First-principles data

monoclinic HfO2, scandium–vacancy defect pair (Sc_{Hf}–V_{O}), net charge 0, electron spin 1/2, host O site with 3 bonds to Hf averaging 2.08 Å, symmetry close to C1 by HSE06 => net spin on all the Hf atoms 0.52 electrons, net spin on all the O atoms 0.32 electrons, net spin on all the Sc atoms 0.15 electrons